Formula & Space group & Method & Remark & Formation energy [eV/atom] \\
\hline
aluminum silicide Al$_{5}$Si & P-62m & MS0 & - & 0.14 \\
Li$_{2}$SrSiO$_{4}$ & I-42m & LDA & doubtful: it includes the strain energy of another functional's geometry & -3.01 \\